Sc$_{4}$BeSi$_{5}$ (P4/m, tetragonal) | r2SCAN | ΔH$_{f}$: -0.60 eV/atom